Calculated properties

MS0 run on tetragonal Li₅PO (P4/mmm) finished: theoretical minimum vertical band gap = 2.008 eV
r2SCAN+SOC run on orthorhombic SrSc₂O₄ (Ama2), -0.5% equibiaxial strain in (010) finished: theoretical minimum vertical band gap = 4.149 eV
DFT-PBEsol run on monoclinic Ba₂Cu₂HfS₅ (C2/m) finished: bulk modulus B0 = 63 GPa
hybrid DFT (HSE06) run on tetragonal ScPt₂Cd (I4̄m2) finished: electronic DOS in a window of about ±0.2 eV centered on the Fermi energy = 0.272 states/eV per atom, average Fermi velocity = 6.962 10⁵ m/s